Calculated properties

Compound  System  Functional  Remark  Lattice thermal conductivity perpendicular to the c axis at 300 K [W/(m K)]  c-axis lattice thermal conductivity κL at 300 K [W/(m K)]
4H-CSi  Sb_{C}, 4H phase, C h-site, charge state 0, spin moment 1 μB per defect, defect density 1e20 cm^-3  PBEsol (partly with r2SCAN force constants) + T-matrix and Boltzmann transport  the same calculation in r2SCAN missed its lab check; leaves out scattering by the defect's spin or reorientation; from a small supercell, whose images affect the defect strongly; sensitive to a small gap between the defect's levels  128  120